gaseous BCl(NEtMe)⁺ (singlet, cation of: chloro(ethylmethylamido)boron) was studied in ωB97X-D3(BJ), where its q_Hirshfeld(B) equals 0.38 e, its q_Hirshfeld(Cl) equals 0.19 e and its net Hirshfeld charge on the ethylmethylamide ligand equals 0.42 e. NH₂NH adsorbed on the (0001) face of ruthenium with an existing adlayer of 2.5 acac/nm² (1.59 nm² cell, acac: acetylacetonate) was studied in r2SCAN+rVV10//rev-vdW-DF2 (remark: the same calculation in rev-vdW-DF2 missed its lab check on clean surfaces; the clean surface's cell may differ in width), where its ΔΔE_ads vs. clean surface (positive = weaker binding) equals 0.71 eV. Interstitial Ti in monoclinic HfO2 (P21/c) (net spin 0 μB at charge 0 and 1 μB at charge -1) was studied in HSE06 (remark: the spin is unsure; a lower electronic state was found; the carrier changes its orbital on the way; from an extrapolated curve; such barriers missed their lab check, and real ones can be far lower), where its classical barrier for electron capture at charge state 0 (configuration-coordinate diagram) equals 0.06 eV and its activation barrier for capture of an electron at charge 0, Marcus model equals 0.04 eV. Within B3LYP-D4/C-PCM, the intermediate for Ge-Sn bond breaking in GeSn wet etching by aqueous F⁻ (cluster model GeH₃-SnH₃) (3 further explicit waters, etchant at 1 mol/L, direct path with no adduct; at this point: with the bond broken and a new group on the center) is found to have a germanium–tin separation along the bond to the leaving group of 4.426 Å.